formula  space group  system  functional  remark  result
substitutional nitrogen impurity (N_O) in an amorphous oxide of In and Zn in the atomic ratio 1:5  -  in place of an O atom that was bonded to four Zn atoms at 1.95, 1.96, 1.96 and 2.01 Å  HSE06  a learned potential made the glass; not checked against measurements, and a related check on crystals missed; one site in one model  (+/−) charge transition level above the VBM 1.36 eV
diamond-cubic Ge  Fd-3m  Rh on Ge's site  DD-RSH-CAM  an unsure finite-size correction; spin-orbit coupling matters here, and is left out; less sure for a partly filled d or f shell; a charge may not be stable; this method missed its lab check  (+/0) charge transition level above the VBM 0.07 eV; (+/0) charge transition level below the CBM 0.65 eV